Calculated properties

PtLiRbF6 (P312) by HSE06 => calculated smallest direct gap 5.173 eV
Be2PN3 (Cmc21), -0.75% uniaxial strain along [001] by optB86b-vdW => calculated smallest direct gap 5.126 eV
MgCaSe2 (R-3m) by PBE0 => calculated smallest direct gap 4.247 eV
ordered Mg0.75Zn0.25O (C2/m), +1.5% biaxial strain in the (100) plane by mBJ => calculated smallest direct gap 5.457 eV
TaLaBa2O6 (R-3), +1.2% biaxial strain in the (10-10) plane by B1WC => calculated smallest direct gap 5.049 eV
SnCdPb3Te5 (R3m) by PBEsol => calculated smallest direct gap 0.473 eV
PtSBr2 (P21/m), -1% biaxial strain in the (100) plane by HISS => calculated smallest direct gap 2.646 eV
AgYF4 (P4/mmm) by HSE06 => calculated smallest direct gap 4.793 eV, median energy of the optical transitions 14.11 eV
In4GaAs5 (I-4) by PBEsol0+SOC => calculated smallest direct gap 1.059 eV [experiment: Ga0.2In0.8As (alloy, F-43m): band gap 0.51 eV (film, 300 K, direct, epitaxial single crystal on (100) GaAs, n = 1e17 to 1e18 cm-3, electroreflectance)]
AlGaBeTe4 (I-4), +1.6% biaxial strain in the (001) plane by evGW0@r2SCAN => calculated smallest direct gap 2.634 eV
ScZrTaO6 (P42nm), +2.4% biaxial strain in the (001) plane by B1WC => calculated smallest direct gap 4.769 eV
AuLaSeTe (R-3m) by HSE06 (remark: doubtful) => calculated smallest direct gap 0.376 eV
CsSnFBr2 (P21/m), at 6 GPa by HSE06 => calculated smallest direct gap 3.717 eV
ZrKCsF6 (P312) by HSE06 => calculated smallest direct gap 8.877 eV
BiLi3Se3S (Cm) by RS-DDH => calculated smallest direct gap 1.764 eV
B3 BeS, -1% uniaxial strain along [110] by LDA => calculated smallest direct gap 5.357 eV